At the HSE06-D3(BJ)//r2SCAN+rVV10 with a ωB97M-V cluster correction level, the reaction O-Zr(C5H5)(NMe2)2* + H2 → O-ZrH(C5H5)(NMe2)* + HNMe2 (co-reactant's ligand exchange; following O-H* + ZrCp(NMe2)3 → O-Zr(C5H5)(NMe2)2* + HNMe2; the grafted Zr is bonded to one O of the surface) on low-cristobalite SiO₂(101) carrying 4.9 single (Q³) SiOH groups per 100 Å² (calculated in a cell of 1.63 square nanometers) (remark: r2SCAN+rVV10 missed its lab check on barriers) shows an activation barrier (from the adsorbed state) of 1.13 eV and a transition-state energy (relative to the separated reactants) of 1.03 eV.

According to HSE06-D3(BJ)//r2SCAN+rVV10, the reaction N-H* + Y(MeCp)3 → N-Y(MeCp)2* + MeCpH (first ligand exchange) on β-phase Si₃N₄(0001) at coverages of 6.0 NH₂ nm⁻² and 6.0 NH nm⁻² (calculated in a cell of 1.50 square nanometers) (remark: r2SCAN+rVV10 missed its lab check on barriers) has an activation barrier (from the adsorbed state) of 1.86 eV, a transition-state energy (relative to the separated reactants) of 0.71 eV, a reverse barrier (from the adsorbed products) of 0.86 eV and an overall barrier (largest rise from any state to a later one, desorption included) of 1.86 eV.

At the HSE06-D3(BJ)//r2SCAN+rVV10 with a ωB97M-V cluster correction level, the etch step (*Si)2(*SiBr)SiBr + Cl2(g) → (*Si)2SiBrCl + *SiBrCl (Cl2 breaking the Si-Si dimer bond) on Br-terminated Si(100)-(2×1) (one Br per dimer atom) (computational cell spanning 1.18 nm² in the surface plane) (remark: r2SCAN+rVV10 missed its lab check on barriers; a lower path may exist) shows an activation barrier (from the adsorbed state) of 1.27 eV, a transition-state energy (relative to the separated reactants) of 1.10 eV, a reverse barrier of 2.15 eV and an overall barrier (largest rise from any state to a later one) of 1.27 eV.